Within r2SCAN, TiSiO4 (Cmcm) is found to have a net magnetization of 0.00 μ_B/atom. Within r2SCAN, NiRhP (P-62m) is found to have a net magnetization of 0.00 μ_B/atom.